{"compound": "WZ GaAs", "system": "(11-20)-oriented surface, 6.1 Å film", "method": "PBE+D3(BJ)", "computed band gap E_g [eV]": 0.90, "measured": "GaAs (phase not stated): band gap 1.42 eV (approximate, undoped)"}